First-principles data

Crystal, System, Theory, Remark, "Segregation energy to the free surface, referenced to a substitutional solute in bulk Ru, most favourable site on either fracture surface (negative favours segregation) [eV]"
hcp Ru (11-24)[1-100] symmetric tilt grain boundary containing Ni, area per solute atom of 0.65 nm², r²SCAN, not checked against measurements; the host has moments that may be an artifact, -0.90